Relaxed structures from a DFT study of HCHO adsorbed on Ru(0001) precovered with 1.3 hfac per nm²

They can include metastable forms and reference structures, such as a clean host or a free molecule. Learned potentials proposed many of the starting structures, and made any amorphous part.

A slab (C11F12H4O5Ru100), relaxed in rev-vdW-DF2 with the first 50 atoms held:
132
Lattice="13.5531 0 0 -6.7765 11.7373 0 0 0 25" pbc="T T F"
Ru 0 1.565 6
Ru 2.711 1.565 6
Ru 5.421 1.565 6
Ru 8.132 1.565 6
Ru 10.842 1.565 6
Ru -1.355 3.912 6
Ru 1.355 3.912 6
Ru 4.066 3.912 6
Ru 6.777 3.912 6
Ru 9.487 3.912 6
Ru -2.711 6.26 6
Ru 0 6.26 6
Ru 2.711 6.26 6
Ru 5.421 6.26 6
Ru 8.132 6.26 6
Ru -4.066 8.607 6
Ru -1.355 8.607 6
Ru 1.355 8.607 6
Ru 4.066 8.607 6
Ru 6.776 8.607 6
Ru -5.421 10.955 6
Ru -2.711 10.955 6
Ru 0 10.955 6
Ru 2.711 10.955 6
Ru 5.421 10.955 6
Ru 1.355 0.782 8.138
Ru 4.066 0.782 8.138
Ru 6.777 0.782 8.138
Ru 9.487 0.782 8.138
Ru 12.198 0.782 8.138
Ru 0 3.13 8.138
Ru 2.711 3.13 8.138
Ru 5.421 3.13 8.138
Ru 8.132 3.13 8.138
Ru 10.843 3.13 8.138
Ru -1.355 5.477 8.138
Ru 1.355 5.477 8.138
Ru 4.066 5.477 8.138
Ru 6.777 5.477 8.138
Ru 9.487 5.477 8.138
Ru -2.711 7.825 8.138
Ru 0 7.825 8.138
Ru 2.711 7.825 8.138
Ru 5.421 7.825 8.138
Ru 8.132 7.825 8.138
Ru -4.066 10.172 8.138
Ru -1.355 10.172 8.138
Ru 1.355 10.172 8.138
Ru 4.066 10.172 8.138
Ru 6.777 10.172 8.138
Ru 5.413 1.561 10.247
Ru 10.838 1.543 10.284
Ru 0.003 1.553 10.277
Ru 2.703 1.567 10.268
Ru 8.133 1.572 10.271
Ru -1.345 3.916 10.277
Ru 1.367 3.915 10.28
Ru 4.062 3.91 10.275
Ru 6.778 3.902 10.268
Ru 9.479 3.918 10.282
Ru 5.423 6.245 10.255
Ru -2.693 6.265 10.264
Ru -0.001 6.259 10.27
Ru 2.711 6.255 10.288
Ru 8.119 6.256 10.278
Ru -4.07 8.607 10.275
Ru -1.349 8.618 10.253
Ru 1.359 8.601 10.289
Ru 4.072 8.609 10.279
Ru 6.772 8.612 10.278
Ru -2.715 10.949 10.267
Ru 5.428 10.946 10.261
Ru -5.417 10.952 10.276
Ru 0.012 10.954 10.271
Ru 2.712 10.96 10.292
Ru 1.361 0.785 12.332
Ru 4.03 0.762 12.317
Ru 12.209 0.812 12.329
Ru 0.016 3.067 12.322
Ru 2.708 3.108 12.339
Ru 10.898 3.091 12.304
Ru 6.817 5.45 12.349
Ru 4.035 5.476 12.329
Ru 9.564 5.51 12.329
Ru 2.724 7.831 12.333
Ru 5.428 7.803 12.35
Ru 8.134 7.826 12.328
Ru -4.064 10.177 12.33
Ru -1.364 10.209 12.323
Ru 1.364 10.15 12.331
Ru 6.742 0.748 12.386
Ru 9.479 0.82 12.364
Ru 5.36 3.112 12.392
Ru 8.2 3.16 12.446
Ru -1.35 5.398 12.449
Ru 1.347 5.448 12.363
Ru -2.717 7.891 12.382
Ru 0.02 7.887 12.417
Ru 4.113 10.176 12.376
Ru 6.748 10.178 12.39
O 8.667 1.855 14.087
O 7.263 4.285 14.083
O 0.049 5.622 14.061
O -2.762 5.666 14.084
O 5.428 9.922 14.067
C 7.435 1.257 14.337
C 6.127 3.523 14.336
C -2.648 7.033 14.331
C 6.23 2.074 14.437
C -0.028 6.98 14.355
C 5.423 8.543 14.358
C -1.324 7.638 14.454
H 6.333 8.244 14.901
H 4.508 8.254 14.898
H 5.405 1.594 14.968
F 4.807 5.422 15.009
F 8.605 7.215 15.01
H -1.307 8.588 14.993
F 2.275 7.144 15.051
F 1.78 11.049 15.148
C 7.563 0.194 15.422
C 5.229 4.175 15.386
C 0.975 7.336 15.449
C -3.655 7.491 15.382
F 4.122 3.442 15.636
F -3.586 8.823 15.613
F -0.366 11.227 15.582
F 0.868 8.617 15.846
F 0.794 6.548 16.532
F 7.857 0.756 16.617
F 5.891 4.336 16.552
F -3.457 6.859 16.558

A slab (C11F12H4O5Ru100), relaxed in rev-vdW-DF2 with the first 50 atoms held:
132
Lattice="13.5531 0 0 -6.7765 11.7373 0 0 0 25" pbc="T T F"
Ru 0 1.565 6
Ru 2.711 1.565 6
Ru 5.421 1.565 6
Ru 8.132 1.565 6
Ru 10.842 1.565 6
Ru -1.355 3.912 6
Ru 1.355 3.912 6
Ru 4.066 3.912 6
Ru 6.777 3.912 6
Ru 9.487 3.912 6
Ru -2.711 6.26 6
Ru 0 6.26 6
Ru 2.711 6.26 6
Ru 5.421 6.26 6
Ru 8.132 6.26 6
Ru -4.066 8.607 6
Ru -1.355 8.607 6
Ru 1.355 8.607 6
Ru 4.066 8.607 6
Ru 6.776 8.607 6
Ru -5.421 10.955 6
Ru -2.711 10.955 6
Ru 0 10.955 6
Ru 2.711 10.955 6
Ru 5.421 10.955 6
Ru 1.355 0.782 8.138
Ru 4.066 0.782 8.138
Ru 6.777 0.782 8.138
Ru 9.487 0.782 8.138
Ru 12.198 0.782 8.138
Ru 0 3.13 8.138
Ru 2.711 3.13 8.138
Ru 5.421 3.13 8.138
Ru 8.132 3.13 8.138
Ru 10.843 3.13 8.138
Ru -1.355 5.477 8.138
Ru 1.355 5.477 8.138
Ru 4.066 5.477 8.138
Ru 6.777 5.477 8.138
Ru 9.487 5.477 8.138
Ru -2.711 7.825 8.138
Ru 0 7.825 8.138
Ru 2.711 7.825 8.138
Ru 5.421 7.825 8.138
Ru 8.132 7.825 8.138
Ru -4.066 10.172 8.138
Ru -1.355 10.172 8.138
Ru 1.355 10.172 8.138
Ru 4.066 10.172 8.138
Ru 6.777 10.172 8.138
Ru 5.415 6.26 10.245
Ru -0.005 1.572 10.289
Ru 2.71 1.562 10.267
Ru 5.429 1.577 10.254
Ru 8.136 1.557 10.28
Ru 10.855 1.567 10.272
Ru -1.355 3.902 10.259
Ru 1.355 3.899 10.281
Ru 4.063 3.912 10.263
Ru 6.784 3.914 10.264
Ru 9.493 3.92 10.271
Ru -2.709 6.24 10.29
Ru -0.006 6.255 10.28
Ru 2.709 6.266 10.268
Ru 8.127 6.273 10.27
Ru -4.071 8.616 10.287
Ru -1.347 8.61 10.276
Ru 1.369 8.612 10.282
Ru 4.069 8.613 10.27
Ru 6.776 8.605 10.269
Ru 2.705 10.95 10.286
Ru -5.426 10.954 10.285
Ru -2.695 10.961 10.267
Ru 0.001 10.955 10.272
Ru 5.426 10.951 10.278
Ru 12.208 0.732 12.328
Ru 1.332 0.816 12.332
Ru 9.529 0.805 12.334
Ru 2.73 3.131 12.33
Ru 8.145 3.107 12.327
Ru 5.414 3.171 12.321
Ru 1.405 5.497 12.316
Ru 4.039 5.46 12.317
Ru -2.645 7.77 12.308
Ru 0.019 7.772 12.323
Ru 2.717 7.815 12.334
Ru -3.985 10.202 12.334
Ru 4.035 10.188 12.331
Ru 4.06 0.846 12.38
Ru 6.798 0.842 12.416
Ru 0.032 3.144 12.387
Ru 10.804 3.114 12.385
Ru 6.743 5.443 12.377
Ru -1.31 5.477 12.397
Ru 9.443 5.515 12.35
Ru 5.368 7.82 12.398
Ru 8.206 7.853 12.448
Ru -1.347 10.094 12.446
Ru 1.35 10.139 12.366
Ru 6.82 10.17 12.358
O -0.792 4.21 14.02
O 8.654 6.537 14.097
O 7.282 8.991 14.077
O 0.057 10.316 14.061
O -2.756 10.363 14.086
C -1.985 3.526 14.336
C 7.407 5.958 14.334
C 6.139 8.246 14.34
C -2.638 11.729 14.332
C 6.214 6.797 14.43
C -0.019 11.673 14.357
C 5.463 0.595 14.455
H 11.783 2.591 14.88
H 10.878 4.177 14.892
F 1.844 0.174 15.032
H 5.479 1.545 14.992
H 5.381 6.33 14.959
F 4.863 10.167 15.038
F 9.061 0.119 15.059
F 8.484 4.003 15.178
C 3.133 0.454 15.387
C 7.5 4.903 15.429
C 5.258 8.909 15.399
C 7.762 0.293 15.452
F 3.208 1.788 15.608
F 6.338 4.216 15.579
F 4.135 8.195 15.643
F 7.64 1.572 15.858
F 0.804 11.235 16.531
F 7.786 5.47 16.626
F 5.928 9.038 16.565
F -3.426 11.568 16.566

A slab (C11F12H4O5Ru100), relaxed in rev-vdW-DF2 with the first 50 atoms held:
132
Lattice="13.5531 0 0 -6.7765 11.7373 0 0 0 25" pbc="T T F"
Ru 0 1.565 6
Ru 2.711 1.565 6
Ru 5.421 1.565 6
Ru 8.132 1.565 6
Ru 10.842 1.565 6
Ru -1.355 3.912 6
Ru 1.355 3.912 6
Ru 4.066 3.912 6
Ru 6.777 3.912 6
Ru 9.487 3.912 6
Ru -2.711 6.26 6
Ru 0 6.26 6
Ru 2.711 6.26 6
Ru 5.421 6.26 6
Ru 8.132 6.26 6
Ru -4.066 8.607 6
Ru -1.355 8.607 6
Ru 1.355 8.607 6
Ru 4.066 8.607 6
Ru 6.776 8.607 6
Ru -5.421 10.955 6
Ru -2.711 10.955 6
Ru 0 10.955 6
Ru 2.711 10.955 6
Ru 5.421 10.955 6
Ru 1.355 0.782 8.138
Ru 4.066 0.782 8.138
Ru 6.777 0.782 8.138
Ru 9.487 0.782 8.138
Ru 12.198 0.782 8.138
Ru 0 3.13 8.138
Ru 2.711 3.13 8.138
Ru 5.421 3.13 8.138
Ru 8.132 3.13 8.138
Ru 10.843 3.13 8.138
Ru -1.355 5.477 8.138
Ru 1.355 5.477 8.138
Ru 4.066 5.477 8.138
Ru 6.777 5.477 8.138
Ru 9.487 5.477 8.138
Ru -2.711 7.825 8.138
Ru 0 7.825 8.138
Ru 2.711 7.825 8.138
Ru 5.421 7.825 8.138
Ru 8.132 7.825 8.138
Ru -4.066 10.172 8.138
Ru -1.355 10.172 8.138
Ru 1.355 10.172 8.138
Ru 4.066 10.172 8.138
Ru 6.777 10.172 8.138
Ru 5.411 1.561 10.244
Ru 10.842 1.545 10.278
Ru 0 1.558 10.275
Ru 2.706 1.566 10.265
Ru 8.133 1.569 10.269
Ru -1.347 3.91 10.276
Ru 1.365 3.917 10.285
Ru 4.064 3.915 10.275
Ru 6.775 3.906 10.266
Ru 9.479 3.913 10.28
Ru -2.699 6.263 10.262
Ru -0.001 6.264 10.275
Ru 2.705 6.268 10.312
Ru 5.426 6.252 10.285
Ru 8.12 6.257 10.273
Ru -4.067 8.603 10.274
Ru -1.345 8.615 10.257
Ru 1.357 8.598 10.266
Ru 4.073 8.614 10.272
Ru 6.785 8.611 10.271
Ru -5.421 10.949 10.273
Ru -2.718 10.95 10.262
Ru 0.008 10.952 10.276
Ru 2.72 10.956 10.287
Ru 5.431 10.951 10.264
Ru 1.353 0.771 12.332
Ru 4.031 0.762 12.313
Ru 12.208 0.765 12.333
Ru 0.015 3.062 12.324
Ru 2.707 3.108 12.338
Ru 10.897 3.083 12.305
Ru 4.033 5.449 12.331
Ru 9.555 5.499 12.323
Ru 8.124 7.838 12.328
Ru -4.071 10.175 12.333
Ru -1.367 10.201 12.323
Ru 1.325 10.164 12.318
Ru 6.817 10.189 12.33
Ru 6.741 0.746 12.38
Ru 9.489 0.813 12.364
Ru 5.359 3.11 12.394
Ru 8.194 3.153 12.439
Ru -1.37 5.391 12.437
Ru 1.337 5.445 12.38
Ru 6.824 5.431 12.352
Ru 2.783 7.822 12.399
Ru 5.451 7.796 12.371
Ru -2.717 7.881 12.385
Ru 0.036 7.878 12.428
Ru 4.07 10.192 12.365
O -0.023 5.595 14.05
O 8.68 1.833 14.079
O 7.276 4.253 14.088
O -2.81 5.647 14.082
C 4.177 8.05 14.125
H 5.385 8.097 14.194
O 3.571 9.254 14.151
C 7.452 1.23 14.331
C 6.14 3.49 14.336
C -2.706 7.013 14.327
C 6.241 2.037 14.415
C -0.091 6.951 14.361
C -1.388 7.63 14.417
H 5.419 1.555 14.948
H 3.868 7.377 14.933
F 8.545 7.225 14.998
H -1.364 8.573 14.971
F 4.909 5.387 15.135
F 1.785 11.028 15.16
C 7.57 0.171 15.42
C 5.276 4.105 15.431
C -3.714 7.475 15.377
F 1.944 6.548 15.549
F 4.138 3.404 15.642
C 0.771 7.224 15.593
F -3.622 8.804 15.618
F -0.362 11.205 15.571
F 1.039 8.534 15.758
F -3.527 6.829 16.546
F 7.848 0.742 16.616
F 5.948 4.161 16.602
F 0.124 6.799 16.712

A slab (C11F12H4O5Ru100), relaxed in rev-vdW-DF2 with the first 50 atoms held:
132
Lattice="13.5531 0 0 -6.7765 11.7373 0 0 0 25" pbc="T T F"
Ru 0 1.565 6
Ru 2.711 1.565 6
Ru 5.421 1.565 6
Ru 8.132 1.565 6
Ru 10.842 1.565 6
Ru -1.355 3.912 6
Ru 1.355 3.912 6
Ru 4.066 3.912 6
Ru 6.777 3.912 6
Ru 9.487 3.912 6
Ru -2.711 6.26 6
Ru 0 6.26 6
Ru 2.711 6.26 6
Ru 5.421 6.26 6
Ru 8.132 6.26 6
Ru -4.066 8.607 6
Ru -1.355 8.607 6
Ru 1.355 8.607 6
Ru 4.066 8.607 6
Ru 6.776 8.607 6
Ru -5.421 10.955 6
Ru -2.711 10.955 6
Ru 0 10.955 6
Ru 2.711 10.955 6
Ru 5.421 10.955 6
Ru 1.355 0.782 8.138
Ru 4.066 0.782 8.138
Ru 6.777 0.782 8.138
Ru 9.487 0.782 8.138
Ru 12.198 0.782 8.138
Ru 0 3.13 8.138
Ru 2.711 3.13 8.138
Ru 5.421 3.13 8.138
Ru 8.132 3.13 8.138
Ru 10.843 3.13 8.138
Ru -1.355 5.477 8.138
Ru 1.355 5.477 8.138
Ru 4.066 5.477 8.138
Ru 6.777 5.477 8.138
Ru 9.487 5.477 8.138
Ru -2.711 7.825 8.138
Ru 0 7.825 8.138
Ru 2.711 7.825 8.138
Ru 5.421 7.825 8.138
Ru 8.132 7.825 8.138
Ru -4.066 10.172 8.138
Ru -1.355 10.172 8.138
Ru 1.355 10.172 8.138
Ru 4.066 10.172 8.138
Ru 6.777 10.172 8.138
Ru 6.776 3.922 10.243
Ru 1.354 8.608 10.246
Ru -0.004 1.553 10.277
Ru 2.718 1.55 10.284
Ru 5.423 1.564 10.267
Ru 8.118 1.568 10.264
Ru 10.849 1.558 10.284
Ru -1.354 3.917 10.289
Ru 1.345 3.911 10.294
Ru 4.066 3.914 10.283
Ru 9.486 3.91 10.269
Ru -2.713 6.249 10.282
Ru 5.415 6.248 10.275
Ru 0.003 6.252 10.269
Ru 2.7 6.258 10.275
Ru 8.138 6.255 10.272
Ru -4.072 8.605 10.275
Ru -1.363 8.597 10.273
Ru 4.066 8.604 10.279
Ru 6.78 8.607 10.272
Ru -5.423 10.948 10.254
Ru 5.432 10.943 10.264
Ru -2.713 10.956 10.284
Ru -0.01 10.96 10.268
Ru 2.721 10.954 10.275
Ru 1.392 0.77 12.325
Ru 9.411 0.795 12.323
Ru -0.012 3.035 12.33
Ru 2.681 3.077 12.327
Ru 10.862 3.137 12.333
Ru 6.769 5.51 12.319
Ru 9.487 5.474 12.333
Ru -2.744 7.831 12.331
Ru 5.444 7.801 12.321
Ru 8.137 7.813 12.334
Ru -4.072 10.15 12.33
Ru -1.356 10.124 12.32
Ru 1.356 10.145 12.299
Ru 4.082 0.749 12.372
Ru 12.162 0.763 12.379
Ru 5.412 3.174 12.383
Ru 8.138 3.192 12.384
Ru -1.338 5.45 12.367
Ru 4.032 5.469 12.359
Ru -0.021 7.87 12.395
Ru 2.723 7.885 12.391
Ru 6.83 10.143 12.395
Ru 4.052 10.198 12.378
Ru 6.771 0.702 12.463
Ru 1.355 5.389 12.457
O 4.863 11.267 14.029
O 5.368 0.968 14.083
O 8.197 0.975 14.09
O -0.065 5.648 14.082
O 2.753 5.657 14.083
C 5.469 2.335 14.34
C 8.092 2.341 14.338
C 0.028 7.012 14.343
C 2.65 7.021 14.341
C 6.053 10.58 14.336
C 1.335 7.646 14.443
C 6.781 2.963 14.451
H 5.845 9.655 14.894
H 6.757 11.234 14.877
F 10.399 2.534 14.994
F 3.159 2.631 14.981
H 6.777 3.921 14.974
H 1.333 8.602 14.971
F -2.259 7.141 15.08
F 4.935 7.188 15.084
C 4.459 2.778 15.399
C 9.113 2.805 15.375
C -0.974 7.456 15.408
C 3.636 7.456 15.422
F 9.037 4.137 15.604
F -0.927 8.793 15.619
F 4.621 4.071 15.745
F 3.558 8.783 15.675
F 4.579 2.031 16.517
F 8.924 2.174 16.555
F -0.716 6.846 16.588
F 3.401 6.803 16.581
